Computed values

revPBE predicts that WBa2TeO8 [I-4, No. 82] (remark: doubtful: it includes the strain energy of another functional's geometry) has an excess enthalpy over a mechanical mixture of I41/a BaWO4 and I41/a BaTeO4 of 0.478 meV/atom.